First-principles data

a-GaZnO (Ga:Zn = 1:1), Ga atom (neighbours O at 1.75, 1.76 and 1.79 Å; nearest metal Ga at 2.95 Å; 2.86 Å from the defect) at an O vacancy (charge +2; the missing O was bonded to 2 Ga and 1 Zn; nearest metals Zn at 2.0 Å, Ga at 2.2 Å, Ga at 2.9 Å, Zn at 3.3 Å and Ga at 3.5 Å) by DFT-r2SCAN (remark: such values missed their lab check; a learned potential made the glass) → quadrupole coupling C_Q of ⁷¹Ga 61.0 MHz, field-gradient asymmetry η 0.33
reduced-density amorphous InGaZnO4 (ρ = 4.75 g cm⁻³), Ga atom (bonded to 4 O; 3.92 Å from the defect) at interstitial H (charge -1; as a hydroxyl; nearest metals Zn at 2.6 Å, Zn at 2.7 Å, In at 3.0 Å, Ga at 3.5 Å and In at 3.8 Å) by HSE06 on r²SCAN geometries (remark: such values missed their lab check; a learned potential made the glass; the structure isn't a minimum in HSE06; metals trap two of the electrons, and in HSE06 such forms are almost never as stable as charge +1; includes a lasting rearrangement of the glass; the sign means little, as η is near 1) → quadrupole coupling C_Q of ⁷¹Ga -12.2 MHz
a-InGaO (In:Ga = 2:1), Ga atom (bonded to 4 O; to 5 O without the defect; 2.29 Å from the defect) at an O vacancy holding one H (charge +1; as H on metal; the missing O was bonded to 3 In and 1 Ga; nearest metals In at 2.2 Å, In at 2.2 Å, In at 2.2 Å, Ga at 2.3 Å and Ga at 4.0 Å) by DFT-r2SCAN (remark: such values missed their lab check; a learned potential made the glass) → quadrupole coupling C_Q of ⁷¹Ga 20.5 MHz, field-gradient asymmetry η 0.21
amorphous In-Ga oxide (In:Ga = 1:5), Ga atom (bonded to 4 O; 3.47 Å from the defect) at interstitial H (charge -1; as a hydroxyl; nearest metals In at 2.5 Å, Ga at 2.6 Å, Ga at 2.6 Å, In at 3.0 Å and Ga at 3.2 Å) by LAK on r²SCAN geometries (remark: such values missed their lab check; a learned potential made the glass; metals trap two of the electrons, and in HSE06 such forms are almost never as stable as charge +1; the sign means little, as η is near 1) → quadrupole coupling C_Q of ⁷¹Ga -14.6 MHz